Computed values

Crystal; System; Theory; Remark; Result
R-stacked bilayer MoS₂ halfway between the AbA BcB and AbA CaC stackings; layers pressed together at 1 GPa, registry given from bottom to top, anions as capital letters; r2SCAN+rVV10; not checked against measurements; "GSFE (enthalpy) w.r.t. AbA BcB stacking 20.11 meV per unit cell; vdW gap d_vdW (atomic plane to atomic plane) 3.093 angstrom"
Ti in place of one N atom 0.8 Å below the N-terminated ε-TaN(10-11) surface; Ti moves off-site on relaxation; RPBE on rescaled rev-vdW-DF2 geometries; "the same calculation in rev-vdW-DF2 missed its lab check on pure metals; reference state: metastable, as a structure with a displaced host atom lies over 1 eV lower"; energy of the impurity at this site relative to the same kind of site 4.8 Å deep (negative means more stable here) -6.28 eV